Calculated properties

Calculations on InAlPSb [P3m1] with DFT-PBEsol yield an E$_f$ of -0.2 eV per atom.

With hybrid DFT (HSE06), we obtain for Li$_8$HfO$_6$ [R$\bar{3}$] a calculated band gap E$_g$ of 7.2 eV.

With DFT-PBE, we obtain for LaPt$_2$Si$_2$ [P4/nmm] an electronic density of states near the Fermi level (within about 0.2 eV) of 0.524 states/eV per atom.

With HSE06@PBE, we obtain for Mg$_3$Y$_2$Sb$_4$ [P$\bar{4}$3m] a calculated band gap E$_g$ of 1.6 eV.

With PET-OMat-S+D3(BJ) (machine-learned potential), we obtain for indium monotelluride [P$\bar{6}$m2] ((0001) biaxial strain, ε = -1.5%) a lowest q = 0 optical phonon frequency ν$_{opt}$ (minus sign if imaginary) of 18.46 1/cm.

Calculations on Pd3Cu3Sn2 [R-3m] with MACE-MPA-0 (machine-learned potential) yield a mean atomic volume of 16 A^3/atom.

With DFT-PBE, we obtain for PdRuGeSi [Pmn21] a calculated band gap E$_g$ of 0.0 eV.

With revTPSS, we obtain for a sheet of GaSe a conduction band minimum below the vacuum level of 3.6 eV.